First-principles data

Compound	Space group	Case	Functional	Result
Ca$_{2}$N$_{3}$Ta	#36	-	DFT-r2SCAN	strongest Raman line 813 cm-1; strongest Raman line percent of area 25; strongest Raman line efficiency 200 ×10⁻⁹ per cm per sr; total Raman efficiency 820 ×10⁻⁹ per cm per sr; mean electronic permittivity 5.01
K$_{2}$CdCr$_{2}$O$_{8}$·2H$_{2}$O	#2	hole carriers	r2SCAN + SOC	Seebeck coefficient at 900 K (doping 1e+18 per cm³) 776 μV/K; Seebeck coefficient at 900 K (doping 1e+19 per cm³) 577 μV/K; Seebeck coefficient at 900 K (doping 1e+20 per cm³) 379 μV/K; Seebeck coefficient at 900 K (doping 1e+21 per cm³) 186 μV/K
CeVO4Cl	C2/m	at 300 K	DFT-r2SCAN	lattice thermal conductivity (a) 2.8 W/(m K); lattice thermal conductivity (b) 2.4 W/(m K); lattice thermal conductivity (c) 3.1 W/(m K)
BeHg$_{3}$Se$_{4}$	#121	hole carriers	HSE06 + SOC	Seebeck coefficient at 300 K (doping 1e+18 per cm³) 429 μV/K; Seebeck coefficient at 300 K (doping 1e+19 per cm³) 254 μV/K; Seebeck coefficient at 300 K (doping 1e+20 per cm³) 126 μV/K; Seebeck coefficient at 300 K (doping 1e+21 per cm³) 46 μV/K
benitoite (BaO$_{9}$Si$_{3}$Ti)	-	absolute temperature 300 K	DFT-r2SCAN	median free path (heat carriers) 8.1 nm; median speed (heat carriers) 2.7 km/s; median lifetime (heat carriers) 3.3 ps
Ba2Ta2O7	Cmcm	-	DFT-r2SCAN	formation energy -3.3 eV per atom
L10 PtZn	-	-	DFT-r2SCAN	resistivity rise at 300 K 0.35 % per K; resistivity at 77 K 0.60 μΩ cm; resistivity of 8nm wire along best of three axes at 300 K 12 μΩ cm; current weighted mean free path at 300 K 37 nm; Drude lifetime at 300 K 27 fs; electronic thermal conductivity by Wiedemann Franz at 300 K 230 W/(m K)
CrMn$_{2}$O$_{6}$Ta	#146	absolute temperature 600 K	r2SCAN+U	median free path (heat carriers) 30 nm; median speed (heat carriers) 3.3 km/s; median lifetime (heat carriers) 7.1 ps